[HSE06] W on Ga's site with added H near the interface of amorphous Al2O3 on β-Ga2O3(-201), 0.3 Å into the β-Ga2O3 from interface 1 (remark: one site in one model; shallow levels aren't counted; the passivant doesn't stay bonded at the defect): stable defect charge with Fermi energy at the valence band top of β-Ga2O3 = 4 e, stable charge with the Fermi level at the CBM of β-Ga2O3 = 0.00 e